{"compound": "Si diffusion along the Σ3(112)[11̄0] symmetric tilt GB in fcc Ir", "method": "DFT (r2SCAN)", "remark": "this method missed its lab check", "migration barrier of the pair of substitutional Si and a vacancy on Ir sites (along [1-10]) [eV]": 1.34, "migration barrier of the pair of substitutional Si and a vacancy on Ir sites (along [11-1]) [eV]": 1.48, "migration barrier of the Si interstitial or interstitialcy (along [1-10]) [eV]": 1.68}